Calculations on positive charge carriers (holes) in SnSr$_2$SbP (space group P2$_1$/m) with r2SCAN + spin-orbit coupling (remark: The undoped crystal's own electrons and holes change the coefficient by 10 μV/K or more up to 10¹⁸ per cm³ at 600 K and up to 10¹⁹ at 900 K, and the second set's often at heavier doping and lower temperature too. Those values, of which some even have their sign reversed, hang on the gap, and on giving electrons and holes the same relaxation time. r2SCAN usually makes a gap too narrow. HSE06 gives these bands a gap of 0.83 eV) yield a Seebeck coefficient at 900 K (doping 1e+18 per cm³) of -229 μV/K, a Seebeck coefficient at 900 K (doping 1e+19 per cm³) of 335 μV/K, a Seebeck coefficient at 900 K (doping 1e+20 per cm³) of 293 μV/K and a Seebeck coefficient at 900 K (doping 1e+21 per cm³) of 91 μV/K. With r2SCAN + spin-orbit coupling, we obtain for positive charge carriers (holes) in ScGe$_2$TaO$_8$ (space group I$\bar{4}$m2) a Seebeck coefficient at 900 K (doping 1e+18 per cm³) of 865 μV/K, a Seebeck coefficient at 900 K (doping 1e+19 per cm³) of 667 μV/K, a Seebeck coefficient at 900 K (doping 1e+20 per cm³) of 469 μV/K and a Seebeck coefficient at 900 K (doping 1e+21 per cm³) of 275 μV/K. Calculations on positive charge carriers (holes) in DySBr (space group Pmmn) with r2SCAN + spin-orbit coupling yield a Seebeck coefficient at 900 K (doping 1e+18 per cm³) of 676 μV/K, a Seebeck coefficient at 900 K (doping 1e+19 per cm³) of 478 μV/K, a Seebeck coefficient at 900 K (doping 1e+20 per cm³) of 287 μV/K and a Seebeck coefficient at 900 K (doping 1e+21 per cm³) of 140 μV/K. Calculations on n-type carriers in TmNaS$_2$ (space group R$\bar{3}$m) with r2SCAN + spin-orbit coupling yield a Seebeck coefficient at 900 K (doping 1e+18 per cm³) of -681 μV/K, a Seebeck coefficient at 900 K (doping 1e+19 per cm³) of -483 μV/K, a Seebeck coefficient at 900 K (doping 1e+20 per cm³) of -288 μV/K and a Seebeck coefficient at 900 K (doping 1e+21 per cm³) of -120 μV/K. With HSE06 + spin-orbit coupling, we obtain for positive charge carriers (holes) in Bi$_3$SeS$_3$ (space group P2$_1$/m) a Seebeck coefficient at 900 K (doping 1e+18 per cm³) of -9 μV/K, a Seebeck coefficient at 900 K (doping 1e+19 per cm³) of -9 μV/K, a Seebeck coefficient at 900 K (doping 1e+20 per cm³) of -10 μV/K and a Seebeck coefficient at 900 K (doping 1e+21 per cm³) of -20 μV/K. Calculations on positive charge carriers (holes) in x-calcium orthosilicate with HSE06 + spin-orbit coupling (remark: The holes are so heavy that they may hop rather than move in bands, which the calculation assumes) yield a Seebeck coefficient at 900 K (doping 1e+18 per cm³) of 846 μV/K, a Seebeck coefficient at 900 K (doping 1e+19 per cm³) of 648 μV/K, a Seebeck coefficient at 900 K (doping 1e+20 per cm³) of 450 μV/K and a Seebeck coefficient at 900 K (doping 1e+21 per cm³) of 251 μV/K. Calculations on n-type carriers in Al$_2$Si$_4$O$_{12}$ (space group P$\bar{1}$) with r2SCAN + spin-orbit coupling (remark: The electrons are so heavy that they may hop rather than move in bands, which the calculation assumes) yield a Seebeck coefficient at 900 K (doping 1e+18 per cm³) of -761 μV/K, a Seebeck coefficient at 900 K (doping 1e+19 per cm³) of -563 μV/K, a Seebeck coefficient at 900 K (doping 1e+20 per cm³) of -363 μV/K and a Seebeck coefficient at 900 K (doping 1e+21 per cm³) of -158 μV/K. Calculations on n-type carriers in ZnBaOTe (space group P6$_3$mc) with r2SCAN + spin-orbit coupling yield a Seebeck coefficient at 900 K (doping 1e+18 per cm³) of -616 μV/K, a Seebeck coefficient at 900 K (doping 1e+19 per cm³) of -421 μV/K, a Seebeck coefficient at 900 K (doping 1e+20 per cm³) of -246 μV/K and a Seebeck coefficient at 900 K (doping 1e+21 per cm³) of -100 μV/K. With r2SCAN + spin-orbit coupling, we obtain for n-type carriers in ScYBa$_2$S$_5$ (space group Cmc2$_1$) a Seebeck coefficient at 900 K (doping 1e+18 per cm³) of -589 μV/K, a Seebeck coefficient at 900 K (doping 1e+19 per cm³) of -392 μV/K, a Seebeck coefficient at 900 K (doping 1e+20 per cm³) of -207 μV/K and a Seebeck coefficient at 900 K (doping 1e+21 per cm³) of -79 μV/K. Calculations on positive charge carriers (holes) in BaGe$_2$As$_2$ (space group P4$_2$mc) with r2SCAN + spin-orbit coupling (remark: The undoped crystal's own electrons and holes change the coefficient by 10 μV/K or more up to 10¹⁸ per cm³ at 600 K and up to 10¹⁹ at 900 K, and the second set's often at heavier doping and lower temperature too. Those values hang on the gap, and on giving electrons and holes the same relaxation time. r2SCAN usually makes a gap too narrow. HSE06 gives these bands a gap of 0.69 eV) yield a Seebeck coefficient at 900 K (doping 1e+18 per cm³) of 17 μV/K, a Seebeck coefficient at 900 K (doping 1e+19 per cm³) of 211 μV/K and a Seebeck coefficient at 900 K (doping 1e+20 per cm³) of 129 μV/K. With HSE06 + spin-orbit coupling, we obtain for positive charge carriers (holes) in Mo$_2$WTe$_4$Se$_2$ (space group P3m1) a Seebeck coefficient at 900 K (doping 1e+18 per cm³) of -156 μV/K, a Seebeck coefficient at 900 K (doping 1e+19 per cm³) of 389 μV/K, a Seebeck coefficient at 900 K (doping 1e+20 per cm³) of 279 μV/K and a Seebeck coefficient at 900 K (doping 1e+21 per cm³) of 138 μV/K. With r2SCAN + spin-orbit coupling, we obtain for n-type carriers in rhombohedral perovskite lanthanum aluminium oxide a Seebeck coefficient at 900 K (doping 1e+18 per cm³) of -659 μV/K, a Seebeck coefficient at 900 K (doping 1e+19 per cm³) of -461 μV/K, a Seebeck coefficient at 900 K (doping 1e+20 per cm³) of -267 μV/K and a Seebeck coefficient at 900 K (doping 1e+21 per cm³) of -101 μV/K.